Computed values

[DFT (r2SCAN)] HfZr2NiPd3As4 (space group Pm, monoclinic): formation enthalpy = -0.9 eV per atom
[hybrid DFT (HSE06)] MgFeO3 (space group Pnma, orthorhombic): maximum absolute local magnetic moment on Fe (atomic-sphere integration) = 3.51 μ_B
[DFT (r2SCAN)] FeIrGa (space group P-62m, hexagonal): Ir–Ga nearest-neighbor distance = 2.53 angstrom, Fe–Ir nearest-neighbor distance = 2.66 angstrom
[r2SCAN+rVV10 shifted to the HSE06 gap] Ta3TeI4Cl3 (space group P3m1): zero-frequency electronic refractive index = 2.68, ε_∞ = 7.16, real refractive index (589 nm) = 2.58, long-wavelength birefringence = 0.384, optical anisotropy Δn (589 nm) = 0.161, direct absorption edge (α = 1 μm⁻¹) = 1.54 eV
[DFT (r2SCAN)] Co3AuN (space group Pm-3m, cubic): electronic density of states N(E_F) with SO coupling = 0.36 per eV per atom
[DFT (r2SCAN)] CaCo2B6 (space group Immm): Co 3d electron count per atom (filled states) = 7.8, occupied Co 3d band center relative to the Fermi level = -2.61 eV, B 2p electron count per atom (filled states) = 2.6, occupied B 2p band center relative to the Fermi level = -5.17 eV
[r2SCAN+rVV10] Sr4GaP4 (space group P42/nmc): ρλ figure of merit along the worst transport axis = 46.0 ×10⁻¹⁶ Ω m²
[DFT (r2SCAN)] Sr2Pt3AgGa4 (space group P-4m2, tetragonal): interband contribution to ε_2 at 0.5 eV = 90, interband contribution to ε_2 at 0.75 eV = 64, interband contribution to ε_2 at 1 eV = 34, interband contribution to ε_2 at 1.25 eV = 29, interband contribution to ε_2 at 1.5 eV = 18, interband contribution to ε_2 at 2 eV = 14
[DFT (r2SCAN)] Hf2N2S (space group Immm): electron density-of-states effective mass = 1.1 m_0, effective density of states for electrons at T = 300 K = 2.9e+19 cm^-3, splitting between the lowest and second-lowest conduction bands = 0.07 eV, m_h* = 0.57 m_0, hole density-of-states effective mass = 0.97 m_0, N_v at 300 K = 2.4e+19 cm^-3
[DFT (r2SCAN)] Mg2NiGa8 (space group P4/mmm, tetragonal): DOS at the Fermi level = 0.32 per eV per atom
[r2SCAN+rVV10] C20H13NO2 (space group P2_1, monoclinic): C 2p electron count per atom (filled states) = 2.7, C 2p-band center vs. VBM (occupied states) = -4.89 eV, H 1s electron count per atom (filled states) = 0.7, H 1s-band center vs. VBM (occupied states) = -5.52 eV, O 2p electron count per atom (filled states) = 4.3, O 2p-band center vs. VBM (occupied states) = -4.51 eV
[DFT (r2SCAN)] ZrCo6Al5 (space group Cmmm, orthorhombic): formation enthalpy = -0.5 eV per atom
[DFT (r2SCAN)] In3Sn4Bi (space group Pmn2_1, orthorhombic): ρλ figure of merit along the worst transport axis = 18.3 ×10⁻¹⁶ Ω m²
[DFT (r2SCAN)] MgScAlS4 (space group Imma, orthorhombic): Sc 3d electron count per atom (filled states) = 1.6, Al 3p electron count per atom (filled states) = 1.5, S 3p electron count per atom (filled states) = 5.0, S 3p-band center vs. VBM (occupied states) = -2.11 eV
[r2SCAN+U] RbMgTiF6 (space group Imma, orthorhombic): width of the fully spin-polarized energy window below the VBM = 3.88 eV, E_CBM(opposite spin) − E_CBM = 0.63 eV
[DFT (r2SCAN)] CaEuAl3O7 (space group P21): electron density-of-states effective mass = 13 m_0, effective density of states for electrons at T = 300 K = 1.2e+21 cm^-3, gap to the next-higher conduction band in the same spin channel = 0.00 eV, absolute energy difference between the majority- and minority-spin conduction band edges = 3.91 eV, m_h* = 11 m_0, hole density-of-states effective mass = 7.4 m_0
[DFT (r2SCAN)] InGe2NbO8 (space group I-4m2): computed minimum direct energy gap = 3.62 eV
[DFT (r2SCAN)] Sc6AsSe2S3 (space group C2/m): volume-normalized absorption cross section of a small nanosphere in water (400–700 nm) = 28 μm²/μm³, volume-normalized absorption cross section of a small nanosphere in water (700–1350 nm) = 12 μm²/μm³
[DFT (r2SCAN)] HfCuGe (space group I4/mmm, tetragonal): color coordinate L* = 75, a* = -1, CIELAB b* = 2, C* value in CIELAB color space = 2
[DFT (r2SCAN)] FeOsTe4 (space group P2/m, monoclinic): energy separation between the two highest valence bands = 0.57 eV
[r2SCAN+U] RbTl2NpBr6 (space group P2_1/c, monoclinic): absolute local spin moment on Np including SOC = 3.65 μ_B, net spin magnetisation including spin-orbit coupling = 3.88 μB per formula unit
[DFT (r2SCAN)] MgAu4Zn2Al (space group R-3m, rhombohedral): DOS at the Fermi level = 0.24 per eV per atom
[DFT (r2SCAN)] Ca2Ru2SnSi (space group P4mm, tetragonal): avg. Bader vol. (Ca) = 15.4 Å³, avg. Bader vol. (Ru) = 21.6 Å³, avg. Bader vol. (Sn) = 33.2 Å³, avg. Bader vol. (Si) = 24.7 Å³
[r2SCAN+U] Bi2Cr3O8 (space group P6_3mc, hexagonal): absolute local spin moment on Cr including SOC = 2.25 μ_B, net spin magnetisation including spin-orbit coupling = 7.99 μB per formula unit
[DFT (r2SCAN)] Sc3CoRuGa4 (space group P-6, hexagonal): Ru–Ga nearest-neighbor distance = 2.59 angstrom, Co–Ga nearest-neighbor distance = 2.63 angstrom, closest Ga–Ga contact distance = 2.64 angstrom, Sc–Co nearest-neighbor distance = 2.64 angstrom
[DFT (r2SCAN)] LaAu3In (space group Cmcm, orthorhombic): hyperbolic bandwidth = 0.00 eV, average interband contribution to Im(ε) in the 800–2500 nm range = 42
[r2SCAN+rVV10] Na3Sc3NpSe8 (space group R-3m, rhombohedral): electron effective mass = 4.40 m_0
[DFT (r2SCAN)] Sc3NiZn2 (space group P4/mmm, tetragonal): Sc–Ni nearest-neighbor distance = 2.75 angstrom, Sc–Zn nearest-neighbor distance = 2.86 angstrom
[r2SCAN+U+rVV10] Tl2TiCl5 (space group Pmmm, orthorhombic): mean Bader effective charge Q_B of Tl = 0.80 e, mean Bader effective charge Q_B of Ti = 1.92 e, mean Bader effective charge Q_B of Cl = -0.70 e
[DFT (r2SCAN)] RbAl(SeO3)(SeO4) (space group R-3m): Rb 4p electron count per atom (filled states) = 6.0, Rb 4p-band center vs. VBM (occupied states) = -8.13 eV, Al 3p electron count per atom (filled states) = 0.8, Al 3p-band center vs. VBM (occupied states) = -5.59 eV, Se 4p electron count per atom (filled states) = 1.8, Se 4p-band center vs. VBM (occupied states) = -5.23 eV
[DFT (r2SCAN)] HfF4 (space group I4_1/amd, tetragonal): mean Bader effective charge Q_B of Hf = 2.94 e, mean Bader effective charge Q_B of F = -0.73 e
[hybrid DFT (HSE06)] C6H4B2Cl6N2Se (space group C2/c, monoclinic): computed minimum direct energy gap = 2.61 eV, computed band gap with SOC = 2.60 eV